[PBEsol on rescaled r²SCAN geometries] Rh in Fm-3m, free-standing 1.1 nm thick (111) film, 5 atomic layers, with 8 H atoms/nm² adsorbed in an ordered layer on the top face, 300 K, current along [1-21] (remark: not checked against measurements; functionals differ widely on its moments): ballistic conductance per width G/W at -0.2 eV relative to the Fermi level = 24.9 G₀/nm, ballistic conductance per width G/W at -0.1 eV relative to the Fermi level = 24.9 G₀/nm, ballistic conductance per width G/W at +0.1 eV relative to the Fermi level = 23.5 G₀/nm, ballistic conductance per width G/W at +0.2 eV relative to the Fermi level = 23.2 G₀/nm
[PBEsol on rescaled r²SCAN geometries] Mo in Im-3m, free-standing (111) slab, 3 nm thick,, thickness 33 ML, temperature 300 K, current direction [10-1] (remark: not checked against measurements): ballistic conductance per unit width = 20.6 G₀/nm, area-specific ballistic conductance G_bal/A = 0.536 ×10¹⁵ S/m², Sharvin conductance per unit area relative to the bulk value = 0.434, σ/σ_bulk (same constant τ) = 0.206
[r²SCAN] AlRu in Pm-3m, free-standing (110) slab, 1.05 nm thick,, 5 layers of atoms, upper face decorated with ordered hydrogen adatoms (7.9 nm⁻²), J ∥ [001], T = 300 K (remark: not checked against measurements; magnetic here, unlike the bulk, perhaps spuriously; functionals differ widely on its moments): ballistic conductance per width G/W at -0.2 eV relative to the Fermi level = 14.9 G₀/nm, ballistic conductance per width G/W at -0.1 eV relative to the Fermi level = 13.9 G₀/nm, ballistic conductance per width G/W at +0.1 eV relative to the Fermi level = 13.3 G₀/nm, ballistic conductance per width G/W at +0.2 eV relative to the Fermi level = 13.1 G₀/nm
[r²SCAN] W in Im-3m, free-standing (111) slab, 1.83 nm thick,, thickness 20 ML, temperature 300 K, current direction [10-1] (remark: not checked against measurements): ballistic conductance per width G/W at -0.2 eV relative to the Fermi level = 10.3 G₀/nm, ballistic conductance per width G/W at -0.1 eV relative to the Fermi level = 10.9 G₀/nm, ballistic conductance per width G/W at +0.1 eV relative to the Fermi level = 8.20 G₀/nm, ballistic conductance per width G/W at +0.2 eV relative to the Fermi level = 8.54 G₀/nm
[RPBE on rescaled r²SCAN geometries] AlRh in Pm-3m, free-standing (110) slab, 1.05 nm thick,, thickness 5 ML, temperature 300 K, current direction [001] (remark: not checked against measurements): ballistic conductance per unit width = 9.01 G₀/nm, area-specific ballistic conductance G_bal/A = 0.654 ×10¹⁵ S/m², Sharvin conductance per unit area relative to the bulk value = 1.37, σ/σ_bulk (same constant τ) = 1.18
[r²SCAN] AlPt in P213, free-standing (110) slab, 0.69 nm thick,, 12 atomic layers, Al termination top and bottom, bulk-truncated d_12 = 0.65 Å to the mixed Al/Pt layer, 300 K, I ∥ [1-10] (remark: not checked against measurements): ballistic conductance per width G/W at -0.2 eV relative to the Fermi level = 4.93 G₀/nm, ballistic conductance per width G/W at -0.1 eV relative to the Fermi level = 4.42 G₀/nm, ballistic conductance per width G/W at +0.1 eV relative to the Fermi level = 4.74 G₀/nm, ballistic conductance per width G/W at +0.2 eV relative to the Fermi level = 4.54 G₀/nm
[RPBE on rescaled r²SCAN geometries] MoP in P-6m2, free-standing (0001) slab, 1.75 nm thick,, 11 atomic layers, Mo-terminated on both sides, ordered H adlayer of 5.5 atoms/nm² on the top surface, T = 300 K, transport along [11-20] (remark: not checked against measurements): ballistic conductance per width G/W at -0.2 eV relative to the Fermi level = 12.8 G₀/nm, ballistic conductance per width G/W at -0.1 eV relative to the Fermi level = 11.8 G₀/nm, ballistic conductance per width G/W at +0.1 eV relative to the Fermi level = 11.5 G₀/nm, ballistic conductance per width G/W at +0.2 eV relative to the Fermi level = 11.9 G₀/nm
[PBEsol on rescaled r²SCAN geometries] Al2Cu in I4/mcm, free-standing (110) slab, 1.84 nm thick,, 17 atomic planes, both surfaces truncated at the Al plane 1.35 Å above the next Al plane, current in the [001] direction at 300 K (remark: not checked against measurements): ballistic conductance per unit width = 20.6 G₀/nm, area-specific ballistic conductance G_bal/A = 0.869 ×10¹⁵ S/m², Sharvin conductance per unit area relative to the bulk value = 0.760, σ/σ_bulk (same constant τ) = 0.579
[RPBE on rescaled r²SCAN geometries] Cu in Fm-3m, free-standing 0.21 nm thick (111) film, 1 atomic layer, 300 K, current along [10-1] (remark: not checked against measurements): ballistic conductance per unit width = 3.47 G₀/nm, area-specific ballistic conductance G_bal/A = 1.27 ×10¹⁵ S/m², Sharvin conductance per unit area relative to the bulk value = 1.13, σ/σ_bulk (same constant τ) = 1.28
[r²SCAN] WSi2 in I4/mmm, free-standing 0.68 nm thick (110) film, 3 atomic layers, with 5.6 F atoms/nm² adsorbed in an ordered layer on the top face, 300 K, current along [1-10] (remark: not checked against measurements; magnetic here, unlike the bulk, perhaps spuriously): ballistic conductance per width G/W at -0.2 eV relative to the Fermi level = 4.00 G₀/nm, ballistic conductance per width G/W at -0.1 eV relative to the Fermi level = 4.31 G₀/nm, ballistic conductance per width G/W at +0.1 eV relative to the Fermi level = 5.03 G₀/nm, ballistic conductance per width G/W at +0.2 eV relative to the Fermi level = 4.77 G₀/nm
[PBEsol on rescaled r²SCAN geometries] AlNi in Pm-3m, free-standing (111) slab, 0.74 nm thick,, 9 atomic layers, Al-terminated on both sides, ordered O adlayer of 7.1 atoms/nm² on the top surface, T = 300 K, transport along [1-21] (remark: not checked against measurements): ballistic conductance per unit width = 4.92 G₀/nm, area-specific ballistic conductance G_bal/A = 0.513 ×10¹⁵ S/m², Sharvin conductance per unit area relative to the bulk value = 0.489, σ/σ_bulk (same constant τ) = 0.409, ballistic conductance relative to the clean film along the same crystal direction = 0.517
[RPBE on rescaled r²SCAN geometries] Al in Fm-3m, free-standing 5.07 nm thick (111) film, 22 atomic layers, 300 K, current along [1-21] (remark: not checked against measurements): ballistic conductance per width G/W at -0.2 eV relative to the Fermi level = 79.1 G₀/nm, ballistic conductance per width G/W at -0.1 eV relative to the Fermi level = 79.1 G₀/nm, ballistic conductance per width G/W at +0.1 eV relative to the Fermi level = 79.6 G₀/nm, ballistic conductance per width G/W at +0.2 eV relative to the Fermi level = 80.2 G₀/nm
[RPBE on rescaled r²SCAN geometries] Ir in Fm-3m, free-standing (111) slab, 1.11 nm thick,, 5 layers of atoms, upper face decorated with ordered oxygen adatoms (7.8 nm⁻²), J ∥ [10-1], T = 300 K (remark: not checked against measurements): ballistic conductance per unit width = 21.2 G₀/nm, area-specific ballistic conductance G_bal/A = 1.47 ×10¹⁵ S/m², Sharvin conductance per unit area relative to the bulk value = 0.736, σ/σ_bulk (same constant τ) = 0.485, ballistic conductance relative to the clean film along the same crystal direction = 0.817
[r²SCAN on rescaled PBEsol geometries] Co in Fm-3m, free-standing (111) slab, 0.4 nm thick,, thickness 2 ML, temperature 300 K, current direction [1-21] (remark: not checked against measurements): ballistic conductance per width G/W at -0.2 eV relative to the Fermi level = 5.68 G₀/nm, ballistic conductance per width G/W at -0.1 eV relative to the Fermi level = 5.55 G₀/nm, ballistic conductance per width G/W at +0.1 eV relative to the Fermi level = 5.15 G₀/nm, ballistic conductance per width G/W at +0.2 eV relative to the Fermi level = 5.26 G₀/nm
[PBEsol + non-self-consistent spin-orbit coupling on rescaled r²SCAN geometries] Ta in Im-3m, free-standing (110) slab, 0.7 nm thick,, 3 layers of atoms, upper face decorated with ordered nitrogen adatoms (6.5 nm⁻²), J ∥ [001], T = 300 K (remark: not checked against measurements): ballistic conductance per width G/W at -0.2 eV relative to the Fermi level = 10.7 G₀/nm, ballistic conductance per width G/W at -0.1 eV relative to the Fermi level = 10.1 G₀/nm, ballistic conductance per width G/W at +0.1 eV relative to the Fermi level = 9.56 G₀/nm, ballistic conductance per width G/W at +0.2 eV relative to the Fermi level = 10.2 G₀/nm
[PBEsol on rescaled r²SCAN geometries] Ru in P63/mmc, free-standing 0.64 nm thick (0001) film, 3 atomic layers, 300 K, current along [11-20] (remark: not checked against measurements): ballistic conductance per width G/W at -0.2 eV relative to the Fermi level = 12.0 G₀/nm, ballistic conductance per width G/W at -0.1 eV relative to the Fermi level = 12.9 G₀/nm, ballistic conductance per width G/W at +0.1 eV relative to the Fermi level = 13.7 G₀/nm, ballistic conductance per width G/W at +0.2 eV relative to the Fermi level = 14.1 G₀/nm
[r²SCAN] Au in Fm-3m, free-standing (111) slab, 3.1 nm thick,, thickness 13 ML, temperature 300 K, current direction [1-21] (remark: not checked against measurements): ballistic conductance per unit width = 33.4 G₀/nm, area-specific ballistic conductance G_bal/A = 0.835 ×10¹⁵ S/m², Sharvin conductance per unit area relative to the bulk value = 0.964, σ/σ_bulk (same constant τ) = 0.952
[PBEsol on rescaled r²SCAN geometries] NiSi2 in Fm-3m, free-standing (111) slab, 0.93 nm thick,, 9 atomic layers thick, terminated on each side by Si 0.78 Å above the next Ni plane before relaxation, current in the [10-1] direction at 300 K (remark: not checked against measurements): ballistic conductance per width G/W at -0.2 eV relative to the Fermi level = 5.32 G₀/nm, ballistic conductance per width G/W at -0.1 eV relative to the Fermi level = 5.51 G₀/nm, ballistic conductance per width G/W at +0.1 eV relative to the Fermi level = 9.49 G₀/nm, ballistic conductance per width G/W at +0.2 eV relative to the Fermi level = 9.83 G₀/nm
[PBEsol on rescaled r²SCAN geometries] NiSi in Pnma, free-standing (001) slab, 0.84 nm thick,, 12-atomic-layer slab, both surfaces Si-terminated, unrelaxed spacing of 0.59 Å to the subsurface Ni layer, ordered N adlayer (5.9 atoms/nm²) on the top surface, T = 300 K, transport along [010] (remark: not checked against measurements): ballistic conductance per unit width = 7.37 G₀/nm, area-specific ballistic conductance G_bal/A = 0.685 ×10¹⁵ S/m², Sharvin conductance per unit area relative to the bulk value = 1.19, σ/σ_bulk (same constant τ) = 0.890
[RPBE on rescaled r²SCAN geometries] CoSi in P213, free-standing (100) slab, 0.44 nm thick,, 8 atomic layers, both surfaces Co/Si-terminated and cut 1.32 Å above the next Co/Si plane, T = 300 K, transport along the higher-conductivity in-plane <100> direction (remark: not checked against measurements; functionals differ widely on its moments): ballistic conductance per width G/W at -0.2 eV relative to the Fermi level = 2.58 G₀/nm, ballistic conductance per width G/W at -0.1 eV relative to the Fermi level = 2.93 G₀/nm, ballistic conductance per width G/W at +0.1 eV relative to the Fermi level = 3.22 G₀/nm, ballistic conductance per width G/W at +0.2 eV relative to the Fermi level = 3.07 G₀/nm
[r²SCAN] MoSi2 in I4/mmm, free-standing (101) slab, 1.78 nm thick,, 18 atomic layers thick, terminated on each side by Si 0.99 Å above the next Mo plane before relaxation, current in the [010] direction at 300 K (remark: not checked against measurements): ballistic conductance per unit width = 8.05 G₀/nm, area-specific ballistic conductance G_bal/A = 0.351 ×10¹⁵ S/m², Sharvin conductance per unit area relative to the bulk value = 3.24, σ/σ_bulk (same constant τ) = 2.25
[PBEsol + non-self-consistent spin-orbit coupling on rescaled r²SCAN geometries] AlIr in Pm-3m, free-standing (100) slab, 0.45 nm thick,, thickness 3 atomic layers, two Al-terminated surfaces, T = 300 K, I ∥ [010] (remark: not checked against measurements): ballistic conductance per width G/W at -0.2 eV relative to the Fermi level = 4.66 G₀/nm, ballistic conductance per width G/W at -0.1 eV relative to the Fermi level = 5.28 G₀/nm, ballistic conductance per width G/W at +0.1 eV relative to the Fermi level = 6.10 G₀/nm, ballistic conductance per width G/W at +0.2 eV relative to the Fermi level = 5.88 G₀/nm
[r²SCAN] VSi2 in P6222, free-standing (0001) slab, 0.63 nm thick,, thickness 3 ML, temperature 300 K, current direction [10-10] (remark: not checked against measurements; magnetic here, unlike the bulk, perhaps spuriously): ballistic conductance per width G/W at -0.2 eV relative to the Fermi level = 1.63 G₀/nm, ballistic conductance per width G/W at -0.1 eV relative to the Fermi level = 1.78 G₀/nm, ballistic conductance per width G/W at +0.1 eV relative to the Fermi level = 2.63 G₀/nm, ballistic conductance per width G/W at +0.2 eV relative to the Fermi level = 3.58 G₀/nm
[PBEsol on rescaled r²SCAN geometries] TaN in P-6m2, free-standing 1.01 nm thick (0001) film, 7 atomic layers, both faces Ta-terminated, 300 K, current along [1-100] (remark: not checked against measurements; functionals differ widely on its moments): ballistic conductance per width G/W at -0.2 eV relative to the Fermi level = 10.4 G₀/nm, ballistic conductance per width G/W at -0.1 eV relative to the Fermi level = 9.89 G₀/nm, ballistic conductance per width G/W at +0.1 eV relative to the Fermi level = 7.28 G₀/nm, ballistic conductance per width G/W at +0.2 eV relative to the Fermi level = 5.81 G₀/nm
[PBEsol on rescaled r²SCAN geometries] CoSi2 in Fm-3m, free-standing (111) slab, 4.91 nm thick,, 48 atomic layers thick, terminated on each side by Si 0.77 Å above the next Co plane before relaxation, current in the [1-21] direction at 300 K (remark: not checked against measurements): ballistic conductance per width G/W at -0.2 eV relative to the Fermi level = 51.6 G₀/nm, ballistic conductance per width G/W at -0.1 eV relative to the Fermi level = 49.2 G₀/nm, ballistic conductance per width G/W at +0.1 eV relative to the Fermi level = 45.0 G₀/nm, ballistic conductance per width G/W at +0.2 eV relative to the Fermi level = 42.4 G₀/nm
[GGA-PBEsol] Pt in Fm-3m, free-standing (100) slab, 2.94 nm thick,, thickness 15 ML, temperature 300 K, current direction [001] (remark: not checked against measurements): ballistic conductance per unit width = 65.2 G₀/nm, area-specific ballistic conductance G_bal/A = 1.72 ×10¹⁵ S/m², Sharvin conductance per unit area relative to the bulk value = 0.786, σ/σ_bulk (same constant τ) = 0.613
[GGA-PBEsol] CoAl in Pm-3m, free-standing 0.8 nm thick (110) film, 4 atomic layers, with 8.9 N atoms/nm² adsorbed in an ordered layer on the top face, 300 K, current along [1-10] (remark: not checked against measurements; the adsorbed layer is unstable against desorbing as molecules): ballistic conductance per width G/W at -0.2 eV relative to the Fermi level = 4.53 G₀/nm, ballistic conductance per width G/W at -0.1 eV relative to the Fermi level = 3.49 G₀/nm, ballistic conductance per width G/W at +0.1 eV relative to the Fermi level = 5.10 G₀/nm, ballistic conductance per width G/W at +0.2 eV relative to the Fermi level = 4.74 G₀/nm
[PBEsol on rescaled r²SCAN geometries] Al3Ti in I4/mmm, free-standing 1.93 nm thick (001) film, D022 structure, 9 atomic layers, both faces Al-terminated, 300 K, current along [110] (remark: not checked against measurements): ballistic conductance per unit width = 7.88 G₀/nm, area-specific ballistic conductance G_bal/A = 0.318 ×10¹⁵ S/m², Sharvin conductance per unit area relative to the bulk value = 0.648, σ/σ_bulk (same constant τ) = 0.491
[RPBE on rescaled r²SCAN geometries] Al3Sc in Pm-3m, free-standing 0.71 nm thick (111) film, 3 atomic layers, with 3.5 O atoms/nm² adsorbed in an ordered layer on the top face, 300 K, current along [10-1] (remark: not checked against measurements): ballistic conductance per width G/W at -0.2 eV relative to the Fermi level = 3.73 G₀/nm, ballistic conductance per width G/W at -0.1 eV relative to the Fermi level = 3.89 G₀/nm, ballistic conductance per width G/W at +0.1 eV relative to the Fermi level = 3.13 G₀/nm, ballistic conductance per width G/W at +0.2 eV relative to the Fermi level = 3.16 G₀/nm
[PBEsol + non-self-consistent spin-orbit coupling on rescaled r²SCAN geometries] RuSi in Pm-3m, free-standing 0.82 nm thick (110) film, 4 atomic layers, 300 K, current along [1-10] (remark: not checked against measurements): ballistic conductance per width G/W at -0.2 eV relative to the Fermi level = 6.54 G₀/nm, ballistic conductance per width G/W at -0.1 eV relative to the Fermi level = 6.58 G₀/nm, ballistic conductance per width G/W at +0.1 eV relative to the Fermi level = 5.82 G₀/nm, ballistic conductance per width G/W at +0.2 eV relative to the Fermi level = 5.38 G₀/nm
[RPBE on rescaled r²SCAN geometries] NbAs in I41md, free-standing 2.36 nm thick (001) film, 16 atomic layers, unlike faces with the top one Nb-terminated, 300 K, current along the more conductive in-plane <100> axis (remark: not checked against measurements): ballistic conductance per width G/W at -0.2 eV relative to the Fermi level = 10.5 G₀/nm, ballistic conductance per width G/W at -0.1 eV relative to the Fermi level = 8.83 G₀/nm, ballistic conductance per width G/W at +0.1 eV relative to the Fermi level = 5.59 G₀/nm, ballistic conductance per width G/W at +0.2 eV relative to the Fermi level = 6.09 G₀/nm
[PBEsol on rescaled r²SCAN geometries] PtSi in Pnma, free-standing 0.9 nm thick (010) film, 5 atomic layers, 300 K, current along [001] (remark: not checked against measurements): ballistic conductance per unit width = 2.77 G₀/nm, area-specific ballistic conductance G_bal/A = 0.239 ×10¹⁵ S/m², Sharvin conductance per unit area relative to the bulk value = 0.601, σ/σ_bulk (same constant τ) = 0.302